DFT results

compound; symmetry; case; method; remark; surface energy [J/m2]
Mn-Cu-Zn compound MnCu₂Zn₆; C2/m; (1 0 0) face, film 10.5 angstroms in thickness; hybrid DFT (HSE06); "not the ground state; doubtful: it includes the strain energy of another functional's geometry"; 1.11
GaInB₂As₄ (0 1 0) surface; P1; film 5.5 angstroms in thickness; HISS; doubtful: it includes the strain energy of another functional's geometry; 0.76
half-Heusler BiNiSc (1 1 0) surface; -; film 6.5 angstroms in thickness; DFT (r2SCAN); -; 1.30
FeCo2Al3; P4/mmm; (110) surface, 4.0 Å film; DFT (PBEsol); -; 2.35